Simulation summary

Task: estimate the r²SCAN+rVV10 result for Hf<sub>0.5</sub>Zr<sub>0.5</sub>O<sub>2</sub>:Y (Pca2₁, 6.25% cation-site substitution, 1.56% of O sites vacant for charge balance) (coherent with the (001) plane of the polar phase at +3% biaxial strain, in its own most stable orientation, one SQS supercell (Hf<sub>15</sub>Zr<sub>15</sub>Y<sub>2</sub>O<sub>63</sub>)).
Answer: Bader charge of Y (average) 2.25 e, Bader charge of Hf (average) 2.73 e, Bader charge of Zr (average) 2.69 e and Bader charge of O (average) -1.36 e

Task: estimate the r²SCAN+rVV10 result for layered Y-doped Pca2₁ ZrO<sub>2</sub>, Y on 12.5% of cation sites filling adjacent cation planes ⊥ b in turn, with compensating vacancies on 3.12% of O sites (relaxed lattice, Zr<sub>28</sub>Y<sub>4</sub>O<sub>62</sub> simulation cell) (remark: the polar phase is strongly distorted).
Answer: Bader charge of Y (average) 2.25 e, Bader charge of Zr (average) 2.68 e and Bader charge of O (average) -1.36 e

Q: What does r²SCAN+rVV10 give for polar orthorhombic (Pca21) HfO2 with Y on 6.25% of the cation sites and compensating vacancies on 1.56% of the O sites, with the dopants filling adjacent cation planes in turn, normal to the polar phase's c axis (stress-free, Hf30Y2O63 cell)?
A: The Bader charge of Y (average) is 2.22 e, the Bader charge of Hf (average) is 2.73 e and the Bader charge of O (average) is -1.37 e.

Task: estimate the r²SCAN+rVV10 result for monoclinic (P21/c) ZrO2 with Y on 6.25% of the cation sites and compensating vacancies on 1.56% of the O sites (clamped to the polar phase's (001) plane at +1% biaxial strain, in its own lowest orientation, one quasi-random Zr30Y2O63 cell).
Answer: Bader charge of Y (average) 2.24 e, Bader charge of Zr (average) 2.68 e and Bader charge of O (average) -1.35 e

Task: estimate the r²SCAN+rVV10 result for antipolar ZrO<sub>2</sub> (orthorhombic, Pbca, No. 61) with site occupancies of 3.12% Y (cation) and 1.56% F (anion) (unstressed, disorder represented by a single Zr<sub>31</sub>YO<sub>63</sub>F quasirandom cell).
Answer: Bader charge of Y (average) 2.26 e, Bader charge of Zr (average) 2.69 e, Bader charge of O (average) -1.35 e and Bader charge of F (average) -0.82 e

Task: estimate the r²SCAN+rVV10 result for m-phase Hf<sub>0.5</sub>Zr<sub>0.5</sub>O<sub>2</sub> (P21/c), Y dopant at 6.25% of cation sites, O vacancies at 1.56% (charge-compensating) and 1.56% (uncompensated) of O sites (unstressed, disorder represented by a single Hf<sub>15</sub>Zr<sub>15</sub>Y<sub>2</sub>O<sub>62</sub> quasirandom cell).
Answer: Bader charge of Y (average) 2.24 e, Bader charge of Hf (average) 2.67 e, Bader charge of Zr (average) 2.65 e and Bader charge of O (average) -1.36 e

Task: estimate the r²SCAN+rVV10 result for antipolar ZrO<sub>2</sub> (orthorhombic, Pbca, No. 61) with cation-site occupancies of 12.5% Y and 6.25% Ti and a compensating O-site vacancy fraction of 3.12% (unstressed, disorder represented by a single Zr<sub>26</sub>Y<sub>4</sub>Ti<sub>2</sub>O<sub>62</sub> quasirandom cell).
Answer: Bader charge of Y (average) 2.25 e, Bader charge of Zr (average) 2.68 e, Bader charge of Ti (average) 2.30 e and Bader charge of O (average) -1.34 e

Task: estimate the r²SCAN+rVV10 result for Y–Sc co-doped polar o-phase ZrO<sub>2</sub> (Pca2_1) with Y on 3.12% and Sc on 3.12% of cation sites, compensated by vacancies on 1.56% of O sites (unstressed, disorder represented by a single Zr<sub>30</sub>YScO<sub>63</sub> quasirandom cell).
Answer: Bader charge of Y (average) 2.25 e, Bader charge of Zr (average) 2.69 e, Bader charge of Sc (average) 2.10 e and Bader charge of O (average) -1.35 e

Q: What does r²SCAN+rVV10 give for antipolar HfO<sub>2</sub> (orthorhombic, Pbca, No. 61) with cation-site occupancies of 6.25% Y and 3.12% Si and a compensating O-site vacancy fraction of 1.56% (unstressed, disorder represented by a single Hf<sub>29</sub>Y<sub>2</sub>SiO<sub>63</sub> quasirandom cell)?
A: The Bader charge of Y (average) is 2.25 e, the Bader charge of Hf (average) is 2.73 e, the Bader charge of Si (average) is 3.30 e and the Bader charge of O (average) is -1.38 e.

Q: What does r²SCAN+rVV10 give for antipolar Hf<sub>0.5</sub>Zr<sub>0.5</sub>O<sub>2</sub> (orthorhombic, Pbca, No. 61) with cation-site occupancies of 3.12% Y and 3.12% Gd and a compensating O-site vacancy fraction of 1.56% (unstressed, disorder represented by a single Hf<sub>15</sub>Zr<sub>15</sub>YGdO<sub>63</sub> quasirandom cell)?
A: The Bader charge of Y (average) is 2.25 e, the Bader charge of Hf (average) is 2.73 e, the Bader charge of Zr (average) is 2.69 e, the Bader charge of Gd (average) is 2.18 e and the Bader charge of O (average) is -1.36 e.

Task: estimate the r²SCAN+rVV10 result for HfO<sub>2</sub> in the centrosymmetric orthorhombic Pbcn structure with yttrium and scandium substituting for 6.25% and 6.25% of the cations, respectively, and charge-balancing vacancies at 3.12% of the oxygen positions (unstressed, disorder represented by a single Hf<sub>28</sub>Y<sub>2</sub>Sc<sub>2</sub>O<sub>62</sub> quasirandom cell).
Answer: Bader charge of Y (average) 2.26 e, Bader charge of Hf (average) 2.73 e, Bader charge of Sc (average) 2.11 e and Bader charge of O (average) -1.37 e